compound & symmetry & case & functional & remark & result \\
\hline
HfTi$_{2}$VO$_{8}$ & Cm, #8 & v$_{\mathrm{O}}^{0}$ defect (site 3 of 8), 36-atom simulation cell & r2SCAN+D3(BJ) & - & net spin moment of the cell 5 μB; largest spin moment on one atom 1.423 μB \\
high-pressure clinoenstatite (MgSiO3) & C2/c & As substituting for Si, 1 in 8 & r2SCAN & - & net spin moment of the cell 1 μB; largest spin moment on one atom 0.266 μB \\
K$_{2}$LiAs & Cmcm, #63 & V$_{\mathrm{K}}^{0}$ defect, 32-atom simulation cell & r2SCAN & doubtful: the moment doesn't fit the electron count, so bands are partly filled on this k-mesh & net spin moment of the cell 0.759 μB; largest spin moment on one atom 0.217 μB \\
ferroelectric LiNbO$_{3}$ & - & Ga$_{\mathrm{Li}}$ defect, on 1 of 8 sublattice sites & PBEsol & doubtful: the moment doesn't fit the electron count, so bands are partly filled on this k-mesh & net spin moment of the cell 0.678 μB; largest spin moment on one atom 0.076 μB \\
AtCl$_{3}$ & Cmc2$_{1}$, #36 & O$_{\mathrm{Cl}}$ defect (site 3 of 3), on 1 of 24 sublattice sites & r2SCAN+D3(BJ) & - & net spin moment of the cell 1.001 μB; largest spin moment on one atom 0.389 μB \\
Ag2MnF6 & C2/m & Pb substituting for Ag, 1 in 6 & TASK & - & net spin moment of the cell 10 μB; largest spin moment on one atom 3.468 μB \\
clinopyroxene CaZnGe2O6 & C2/c & Ga substituting for Ge, 1 in 8 & r2SCAN & - & net spin moment of the cell 1 μB; largest spin moment on one atom 0.356 μB \\
RbVN$_{2}$ & Fd-3m, #227 & v$_{\mathrm{N}}^{0}$ defect, 32-atom simulation cell & r2SCAN & doubtful: the moment doesn't fit the electron count, so bands are partly filled on this k-mesh & net spin moment of the cell 0.867 μB; largest spin moment on one atom 0.129 μB \\
HfZr$_{2}$V$_{2}$N$_{5}$ & R-3m, #166 & v$_{\mathrm{N}}^{0}$ defect (next to 6 Zr), 40-atom simulation cell & HSE06 & - & net spin moment of the cell 15.18 μB; largest spin moment on one atom 1.921 μB \\
HfZrS$_{2}$Se$_{2}$ & P3m1, #156 & I$_{\mathrm{Se}}$ defect (site 4 of 4), on 1 of 16 sublattice sites & HSE06+D3(BJ) & doubtful & net spin moment of the cell 0.500 μB; largest spin moment on one atom 0.059 μB \\
SO$_{3}$ & P2$_{1}$/c, #14 & Fe$_{\mathrm{S}}$ defect, on 1 of 8 sublattice sites & optPBE-vdW & - & net spin moment of the cell 2 μB; largest spin moment on one atom 1.160 μB \\
Sr$_{2}$CaPbTe$_{4}$ & P2/m, #10 & V$_{\mathrm{Pb}}^{0}$ defect, 32-atom simulation cell & LDA & doubtful & net spin moment of the cell 0.444 μB; largest spin moment on one atom 0.047 μB \\
Fe$_{4}$CoGe$_{2}$ & R-3m, #166 & V$_{\mathrm{Ge}}^{0}$ defect, 28-atom simulation cell & SOGGA11 & doubtful & net spin moment of the cell 35.51 μB \\
Sr4SSe3 & P2/c & neutral Sr vacancy (next to 1 S and 5 Se), 32-atom cell & r2SCAN & doubtful: the moment doesn't fit the electron count, so bands are partly filled on this k-mesh & net spin moment of the cell 1.667 μB; largest spin moment on one atom 0.269 μB \\
Mn$_{3}$N$_{2}$ & I4/mmm, #139 & Se$_{\mathrm{N}}$ defect, on 1 of 16 sublattice sites & HSE03 & - & net spin moment of the cell 2.335 μB \\
MgBi$_{2}$O$_{6}$ & P4$_{2}$/mnm, #136 & N$_{\mathrm{O}}$ defect (site 1 of 2), on 1 of 24 sublattice sites & PBEsol & - & net spin moment of the cell 0.956 μB; largest spin moment on one atom 0.790 μB \\
monoclinic double perovskite CoO$_{6}$Sr$_{2}$W & - & neutral tungsten antisite on the cobalt site, 40-atom simulation cell & HISS & - & net spin moment of the cell 11 μB; largest spin moment on one atom 2.703 μB \\
MgZn$_{2}$O$_{3}$ & P3m1, #156 & Ag$_{\mathrm{Zn}}$ defect (site 4 of 4), on 1 of 16 sublattice sites & PBEsol & - & net spin moment of the cell 0.999 μB; largest spin moment on one atom 0.265 μB \\
La$_{2}$NiZnO$_{6}$ & C2/m, #12 & V$_{\mathrm{O}}^{0}$ defect (5-fold site), 40-atom simulation cell & r2SCAN+rVV10 & - & net spin moment of the cell 2 μB; largest spin moment on one atom 0.711 μB \\
Li$_{2}$BaSiSSe$_{3}$ & Cm, #8 & As$_{\mathrm{S}}$ defect, on 1 of 8 sublattice sites & r2SCAN & - & net spin moment of the cell 1 μB; largest spin moment on one atom 0.341 μB \\
CoPS & Pmn2$_{1}$, #31 & S$_{\mathrm{P}}^{0}$ defect, 24-atom simulation cell & r2SCAN & - & net spin moment of the cell 0.952 μB; largest spin moment on one atom 0.435 μB \\
Hf$_{2}$ZrTiO$_{8}$ & P-42m, #111 & vanadium incorporated on the Ti sublattice, on 1 of 4 sublattice sites & SCAN+rVV10 & - & net spin moment of the cell 1.001 μB; largest spin moment on one atom 0.959 μB \\
LiNbO3-type MgTiO3 & R3c & In substituting for Mg, 1 in 8 & r2SCAN & - & net spin moment of the cell 1 μB; largest spin moment on one atom 0.141 μB \\
In$_{6}$AlPAs$_{6}$ & Imm2, #44 & P$_{\mathrm{i}}^{0}$ defect, 28-atom simulation cell & HSE06 & doubtful & net spin moment of the cell 0.000 μB; largest spin moment on one atom 0.000 μB \\
half-Heusler HfIrSb & F-43m, #216 & Nb$_{\mathrm{Hf}}$ defect, on 1 of 16 sublattice sites & r2SCAN & - & net spin moment of the cell 0.926 μB; largest spin moment on one atom 0.605 μB \\
GaAl$_{2}$As$_{3}$ & Pm, #6 & Al$_{\mathrm{As}}^{0}$ defect (site 6 of 6), 24-atom simulation cell & r2SCAN & doubtful & net spin moment of the cell 0.144 μB; largest spin moment on one atom 0.013 μB \\
half-Heusler TiPtGe & - & Lu$_{\mathrm{Pt}}$ defect, 25% Lu doping & HLE16 & doubtful: the cell's symmetry or starting geometry may have kept it from a lower structure & net spin moment of the cell 1 μB; largest spin moment on one atom 0.203 μB \\
BaNiSe$_{2}$O$_{8}$ & R-3, #148 & V$_{\mathrm{O}}^{0}$ defect (4-fold site), 36-atom simulation cell & r2SCAN & - & net spin moment of the cell 6 μB; largest spin moment on one atom 1.712 μB \\
CuPN2 & I-42d & Ru substituting for Cu, 25% Ru & LAK & - & net spin moment of the cell 1 μB; largest spin moment on one atom 0.815 μB \\
Al$_{6}$As$_{5}$Sb & Pm, #6 & V$_{\mathrm{As}}^{0}$ defect (site 2 of 5), 24-atom simulation cell & MGGAC & - & net spin moment of the cell 0.931 μB; largest spin moment on one atom 0.087 μB \\
Zr$_{2}$CoNi$_{9}$ & P4/mmm, #123 & V$_{\mathrm{Zr}}^{0}$ defect, 48-atom simulation cell & r2SCAN & doubtful & net spin moment of the cell 19.31 μB \\
HfVCo$_{4}$ & F-43m, #216 & Zr$_{\mathrm{Hf}}$ defect, on 1 of 4 sublattice sites & PBEsol & doubtful & net spin moment of the cell 5.419 μB \\